formula & space group & case & theory & remark & result \\
\hline
Cd4ZnS3Se2 & #160 & under biaxial strain of +1.6% in the (0001) plane & PBEsol & - & directional harmonic mean hole mass ⟨1/mh*⟩⁻¹ 0.237 m₀; E(ε) − E(0) 3.282 meV/atom; half-trace of the in-plane stress tensor (compression negative) 1.470 GPa \\
ordered In0.5Al1.5Se3 & #8 & - & LDA & doubtful & directional harmonic mean hole mass ⟨1/mh*⟩⁻¹ 0.862 m₀ \\